Au3IrOF4 (P1) was studied in DFT (r2SCAN), where its formation energy from the elements equals -0.9 eV/atom.
Within DFT (r2SCAN), Ni5SbSe2 (I4/mmm) is found to have a formation energy from the elements of -0.3 eV/atom.
monoclinic NbTe2 (C2/m) was studied in r2SCAN+rVV10, where its formation energy from the elements equals -0.5 eV/atom.
La3Ni (Cmcm) was studied in DFT (r2SCAN), where its formation energy from the elements equals -0.1 eV/atom. When La3Ni (Pnma) is measured, the formation enthalpy is -52.1 kJ/mol.
RuSe2 (P2_1/m) (no spin) was studied in r2SCAN+rVV10, where its formation energy from the elements equals -0.4 eV/atom. In experiments on RuSe2 (Pa-3), the formation enthalpy is -170.55 kJ/mol.
Within r2SCAN+rVV10, MgSn5N4 (P3m1) is found to have a formation energy from the elements of -0.2 eV/atom.
Be2SbO3F (R3) was studied in r2SCAN+rVV10, where its formation energy from the elements equals -2.5 eV/atom.
Tl4Ag2Hg5Te8 (P-1) was studied in r2SCAN+rVV10, where its formation energy from the elements equals -0.2 eV/atom.